Computed values

compound; system; theory; remark; result
unsupported (110) nanosheet of 10 cation layers taken from cubic rock-salt MgO (Fm-3m); 2×2 slab model with a 50 Å² cross section, 1 H2O added to each of its two faces; one-shot HSE06 on r2SCAN+rVV10 orbitals and geometries; "not checked against measurements; sensitive to the arrangement of H; the k-mesh can miss a band edge"; electron affinity E_vac − E_C (bulk E_C, avg. of both faces) 0.01 eV
substrate-free HfO2 film with a thickness of 6 cation layers, cut parallel to the (001) plane of the polar Pca21 crystal; P_s along c, 1 × (F⁻ on the + face, H⁺ on the − face) adsorbed per cell of area 26 Å²; HSE06 on r2SCAN+rVV10 geometries; "not checked against measurements; sensitive to the arrangement of H; the k-mesh can miss a band edge"; "bulk-based EA of the positively polarized surface 1.35 eV; depth of the bulk conduction band minimum below the vacuum level of the negative polar face 1.37 eV"
substrate-free ZrO2 film with a thickness of 5 cation layers, cut parallel to the (111) plane of the polar Pca21 crystal; c as polar axis, positive polar surface functionalized with NH2⁻ and negative one with H⁺, areal density 1 per 46 Å² each; r2SCAN+rVV10; "not checked against measurements; sensitive to the arrangement of H; the k-mesh can miss a band edge"; "bulk-based EA of the positively polarized surface 2.14 eV; depth of the bulk conduction band minimum below the vacuum level of the negative polar face 2.09 eV"
substrate-free Hf0.5Zr0.5O2 film with a thickness of 12 cation layers, cut parallel to the (011) plane of the polar Pca21 crystal; 1 × (F⁻ adsorbate on the positive side, substitutional F at an O site on the negative side) per 37 Å² cell, Hf and Zr occupying alternate planes, polar along c; one-shot HSE06 on r2SCAN+rVV10 orbitals and geometries; "not checked against measurements; the k-mesh can miss a band edge"; "bulk-based EA of the positively polarized surface 3.65 eV; depth of the bulk conduction band minimum below the vacuum level of the negative polar face 1.46 eV"
substrate-free ultrathin film of anatase-type TiO2 (parent space group I41/amd, (101) orientation, 4 cation layers); 2×1 slab model with a 39 Å² cross section, 4 H2O added to each of its two faces; r2SCAN+rVV10; "not checked against measurements; some molecules are loosely bound and turn easily; sensitive to the arrangement of H; the k-mesh can miss a band edge"; electron affinity E_vac − E_C (bulk E_C, avg. of both faces) 5.07 eV
a free-standing (111) film of 5 cation layers cut from cubic (fluorite, Fm-3m) CeO2; with 1 NH3 taken up on each face per 51 Å² cell; one-shot HSE06 on r2SCAN+rVV10 orbitals and geometries; "not checked against measurements; sensitive to the arrangement of H; one-shot gaps come out too wide in this compound; the k-mesh can miss a band edge"; "χ (mean of both faces) 1.52 eV; calculated band gap (counting any surface states) 4.4 eV"
unsupported (110) nanosheet of 12 cation layers taken from cubic rock-salt AlN (Fm-3m); clean slab; one-shot HSE06 on r2SCAN+rVV10 orbitals and geometries; "not checked against measurements; the k-mesh can miss a band edge"; electron affinity E_vac − E_C (bulk E_C, avg. of both faces) 0.14 eV
free-standing wurtzite (P6_3mc) GaN(0001) slab with 2 cation layers; 2×2 cell, adsorbates: OH⁻ (positive face) and H⁺ (negative face), coverage 3 per 35 Å² on each face; one-shot HSE06 on r2SCAN+rVV10 orbitals and geometries; "not checked against measurements; sensitive to the arrangement of H; the k-mesh can miss a band edge"; "bulk-based EA of the positively polarized surface 4.20 eV; depth of the bulk conduction band minimum below the vacuum level of the negative polar face 1.87 eV"